Computed values

| Crystal | System | Functional | Remark | A_iso(¹¹¹Cd) [MHz] | Axial part (A∥ − a_iso)/2 of the cadmium-111 hyperfine interaction [MHz] |
|---|---|---|---|---|---|
| alpha-quartz silicon dioxide | cadmium replacing silicon (Cd_Si), charge -1, spin 1/2, about C1 symmetry, nucleus: Cd with 4 O at 2.03 to 2.40 Å, part of the defect, 2.4 Å from the atom with the most spin | HSE06 | the isotropic part lacks core polarization | 22.7 | 1.27 |